{"formula": "gas-phase dissociative ionization e⁻ + SbMe2Ph → SbMe2 + Ph⁺ + 2 e⁻", "xc": "PBE0-D3(BJ)//ωB97X-D3(BJ)", "remark": "not checked against measurements", "thermochemical threshold energy at 0 K [eV]": 11.13}
{"formula": "amorphous In-Ga-Zn oxide (In:Ga:Zn = 2:1:3)", "case": "O atom (bonded to 2 In and 2 Zn at 1.91 to 2.19 Å), defect-free, quenched sample 5", "xc": "LAK on r2SCAN geometries", "remark": "such values missed their lab check; a learned potential made the glass", "quadrupole coupling C_Q of ¹⁷O [MHz]": -2.77}
{"formula": "α-cristobalite SiO2(101) slab bearing 4.9 single silanols (≡Si-OH) per square nanometer of surface", "case": "band of the rock of CH3 bonded to Si (the highest in wavenumber of 3 such; 3 modes per cell) at the reacting site before the step O-SiMe3* + SiH2Cl2 → O-SiH2Cl* + SiMe3Cl (earlier: SiMe3(NMe2) binds at O-H and loses NMe2 as HNMe2), 1.6 nm² supercell", "xc": "r2SCAN+rVV10", "share of the named motion in the band [%]": 71}
{"formula": "InAlP2", "sg": "P-4m2", "case": "N in an interstitial position", "xc": "DD-RSH-CAM", "remark": "a lower state may be missing; this method missed its lab check", "highest stable charge [e]": 1, "lowest stable charge [e]": -1}
{"formula": "amorphous InGaZnO_x (In/Ga/Zn molar ratio 10/1/1)", "case": "O atom (bonded to 3 In and 1 Zn; 2.86 Å from the defect) at an O vacancy with one H 3.6 Å away (charge -1; as H on metal; the missing O was bonded to 3 In and 1 Zn; the metals nearest to the vacant site are In at 1.7 Å, In at 2.0 Å, In at 2.3 Å, In at 3.5 Å and In at 3.9 Å)", "xc": "HSE06 on r2SCAN geometries", "remark": "such values missed their lab check; a learned potential made the glass; it may ionize in a larger cell; metals trap two of the electrons, and in HSE06 such forms are almost never as stable as charge +1", "quadrupole coupling C_Q of ¹⁷O [MHz]": 2.35}
{"formula": "Al2SbAs", "sg": "P-4m2", "case": "Er-for-Al substitution, alloy with an ordered atomic arrangement", "xc": "DD-RSH-CAM", "distance from the Er atom to its nearest neighbour, As (charge 0) [Å]": 2.74, "displacement of the Er atom from the lattice site (charge 0) [Å]": 0.21}
{"formula": "Ru(0001) (clean)", "case": "band of the bend of CH bonded to two C and Ru (mixed with the skeletal bend at Ru bonded to 10 C; skeletal bend at CH bonded to two C and two Ru; the 6th highest in wavenumber of 6 such; one mode per cell) at the reacting site after the step RuCp2 → C10H9Ru* + H* (RuCp2 dissociates at a C-H bond of a ring), 1.0 nm² supercell", "xc": "r2SCAN+rVV10", "remark": "the product may have lower forms", "share of the named motion in the band [%]": 24}
{"formula": "(10-10) surface of GaN with one F bonded to each surface Ga and one H bonded to each surface N", "case": "recoil ejection of F from the surface, F knocked outward at 0° to the surface normal, no atom higher, 1 F-Ga bond to the substrate, 0.99 nm² supercell at 0 K", "xc": "r2SCAN molecular dynamics", "remark": "not checked against measurements", "outward kinetic energy left to the F once it has escaped (estimated after a recoil of 6.153 eV) [eV]": 0.27, "outward kinetic energy left to the F once it has escaped (estimated after a recoil of 8.307 eV) [eV]": 2.43}
{"formula": "Mn_3 on clean NiAl(110)", "case": "most stable three-dimensional or standing geometry", "xc": "r2SCAN+rVV10", "shortest Mn-Mn distance within the cluster [Å]": 2.64, "shortest distance to a surface Ni atom [Å]": 2.41, "net Bader charge on the cluster [e]": 0.84, "net Hirshfeld spin moment on the cluster [μB]": 4.7, "adhesion energy against the free cluster frozen in this shape (positive if bound) [eV]": 5.78}
{"formula": "one N atom on suspended monolayer hexagonal BN with a 21.8° tilt boundary composed of pentagon and heptagon rings that has B–B bonds", "case": "from-above landing site, relaxed defect with distinguishable upper and lower sides", "xc": "HSE06-D3(BJ) on r2SCAN+rVV10 geometries", "remark": "the gap may be that of the cell's other boundary", "calculated gap between the filled and empty levels at Γ (in a periodic sheet of 96 atoms) [eV]": 2.60}
{"formula": "bare Co(0001)", "case": "reaction NMe2* → MeN=CH2* + H* (ligand's decomposition on a metal; following HNMe2 → NMe2* + H), 0.84 nm² cell", "xc": "rev-vdW-DF2//r2SCAN+rVV10", "remark": "not checked against measurements", "reaction energy [eV]": 0.04, "reaction energy (to the product, at the best site found) [eV]": -0.18}
{"formula": "H-adsorbed Au(100) (θ = 17.8 H/nm², initially adsorbate-free surface)", "case": "surface unit cell of 1.34 nm²", "xc": "r2SCAN+rVV10", "remark": "a rebuilt layer, which a real surface needn't reach", "mean Bader charge (added H bonded to 2 Au) [e]": -0.06, "mean H-Au bond length (added H bonded to 2 Au) [Å]": 1.751}
{"formula": "Pb2ZrTiO6", "sg": "R3m", "case": "Fe-for-Ti substitution", "xc": "r2SCAN with HSE06 band edges", "remark": "this method missed its lab check on levels", "zero phonon line (electron capture at charge +1) [eV]": 2.88, "relaxation energy (electron capture at charge +1) [eV]": 1.02, "mean phonon energy (electron capture at charge +1) [meV]": 73, "classical barrier to nonradiative capture (electron capture at charge +1) [eV]": 0.85, "emission width at 300 K (electron capture at charge +1) [eV]": 0.68}
{"formula": "bare monoclinic HfO2(001)", "case": "N atom (bonded to 2 C and Hf, and to Hf of the surface; N-C 1.47 Å, N-Hf 2.29 Å, N-surface Hf 2.22 Å) of intact adsorbed HfCp(NMe2)3, coverage 0.95 per nm²", "xc": "r2SCAN+rVV10", "remark": "the surface is metastable, as it has a lower form; partly dissociated, with a bond stretched by over 18%; a bond of the surface opens", "height above the adsorbate-free surface's top heavy atom [Å]": 1.6}
{"formula": "amorphous In-Ga-Zn oxide (In:Ga:Zn = 5:1:6)", "case": "O atom (bonded to 1 In and 3 Zn; 2.89 Å from the defect) at an O vacancy holding one H (charge +1; as H on metal; the missing O was bonded to 2 In and 2 Zn; nearest metals Zn at 1.7 Å, In at 2.0 Å, In at 2.6 Å, Zn at 2.8 Å and Zn at 3.0 Å)", "xc": "DFT (r2SCAN)", "remark": "such values missed their lab check; a learned potential made the glass", "quadrupole coupling C_Q of ¹⁷O [MHz]": 2.72, "field-gradient asymmetry η": 0.56}
{"formula": "non-crystalline In-Zn oxide of metal composition In:Zn = 1:5", "case": "Zn atom (neighbours O at 1.97, 1.98 and 1.99 Å; H at 1.66 Å; nearest metal Zn at 2.80 Å; 1.66 Å from the defect) at interstitial H (charge -1; as H on metal; nearest metals Zn at 1.7 Å, Zn at 1.7 Å, Zn at 2.9 Å, Zn at 3.1 Å and Zn at 3.2 Å)", "xc": "DFT (r2SCAN)", "remark": "such values missed their lab check; a learned potential made the glass; usually not the lowest form at this charge", "quadrupole coupling C_Q of ⁶⁷Zn [MHz]": 12.1, "field-gradient asymmetry η": 0.46}
{"formula": "amorphous In-Ga oxide (In:Ga = 1:5)", "case": "O atom (bonded to 3 Ga; 2.91 Å from the defect) at an O vacancy holding two H (charge +2; as one H on metal and a hydroxyl; the missing O was bonded to 3 Ga; nearest metals Ga at 1.9 Å, Ga at 1.9 Å, Ga at 3.1 Å, Ga at 3.8 Å and Ga at 3.9 Å)", "xc": "HSE06 on r2SCAN geometries", "remark": "such values missed their lab check; a learned potential made the glass", "quadrupole coupling C_Q of ¹⁷O [MHz]": 7.43}
{"formula": "MoSi2", "sg": "I4/mmm", "case": "Ir diffusing by the vacancy mechanism, Ir substituting for Si together with an Si vacancy as the initial state, whose lowest-energy solute-vacancy complex places Ir on an Mo site", "xc": "optB86b-vdW on r2SCAN geometries", "remark": "the same calculation in r2SCAN missed its lab check; may not be converged with the cell's size; an upper bound", "activation energy of diffusion at a fixed vacancy concentration [eV]": 0.04}
{"formula": "wurtzite AlN", "sg": "P63mc", "case": "Zn on Al's site next to a vacancy of N, net spin 1 μB at charge -1 and 0 μB at charge -2", "xc": "DFT (r2SCAN)", "remark": "a lower electronic state was found; one charge would lose its carrier to a band; such barriers missed their lab check, and real ones can be far lower", "classical capture barrier from the configuration-coordinate curves (electron capture at charge -1) [eV]": 0.20, "Marcus capture barrier (electron capture at charge -1) [eV]": 0.20}
{"formula": "one Ne atom on free-standing monolayer 1H-MoS2 with a vacancy of one Mo and three of its S neighbours (cut from the upper face)", "case": "in its physisorption well on the way out below", "xc": "r2SCAN+rVV10", "remark": "the defect has reconstructed, with an atom moved to another site", "height above the sheet's mid-plane [Å]": -3.36, "lateral distance from the defect's centre [Å]": 1.76, "Bader charge of Ne [e]": -0.02, "shortest distance from the guest Ne to the sheet's Mo [Å]": 3.76, "shortest distance from the guest Ne to the sheet's S [Å]": 3.54, "largest displacement of an atom of the sheet [Å]": 0.01}
{"formula": "bixbyite Y2O3", "case": "N-for-O substitution, net magnetization 1 μB (q = +4), 2 μB (q = +3), metastable geometry for q = +3", "xc": "DFT (r2SCAN)", "remark": "it has rearranged away from the named sites; one charge is never the lowest (negative U); a lower electronic state was found; such values missed their lab check", "relaxation energy (charge +4, from the geometry of charge +3) [eV]": 0.99, "Huang Rhys factor (charge +4, from the geometry of charge +3)": 29, "effective phonon energy (charge +4, along the +4/+3 configuration coordinate) [meV]": 28, "relaxation energy (charge +3, from the geometry of charge +4) [eV]": 1.02, "Huang Rhys factor (charge +3, from the geometry of charge +4)": 29, "effective phonon energy (charge +3, along the +4/+3 configuration coordinate) [meV]": 29}
{"formula": "amorphous Al2O3 with 7.2 OH per nm²", "case": "C atom (in a molecule with no bond to the surface; bonded to 3 C and Ru; one of 3 alike) of intact adsorbed (2,4-dimethylpentadienyl)(ethylcyclopentadienyl)ruthenium, coverage 0.90 per nm²", "xc": "PBEsol ΔSCF on r2SCAN+rVV10 geometries", "remark": "its lab check passed, but had no case like this; one small patch, and a learned potential made the glass; the surface is metastable, as it has a lower form", "core-level C 1s binding energy (from the vacuum level of the adsorbate-free surface, calibrated to one measured line) [eV]": 289.96}
{"formula": "S-site-doped 2H-MoS2 (P63/mmc) with an atomic ratio As/(S + As) of 1.56% (5.8×10²⁰ cm⁻³)", "case": "bulk layered host at its undoped r2SCAN+rVV10 lattice constants, regularly spaced neutral dopants, without spin-orbit effects", "xc": "HSE06 on r2SCAN+rVV10 geometries", "remark": "not checked against measurements", "number of free holes per dopant": 1, "calculated band gap of the undoped host [eV]": 1.489}
{"formula": "amorphous InGaZnO4 quenched at 3 K/ps", "case": "interstitial H (charge 0; as H on metal; nearest metals Zn at 1.7 Å, Ga at 2.1 Å, Ga at 2.6 Å, In at 2.9 Å and In at 3.3 Å)", "xc": "hybrid DFT (HSE06)", "remark": "not checked against measurements; a learned potential made the glass; the structure isn't a minimum in HSE06", "energy relative to the mean of the two neighbouring charge states (positive if this form is never stable, counting only the hydride at -1) [eV]": 2.03}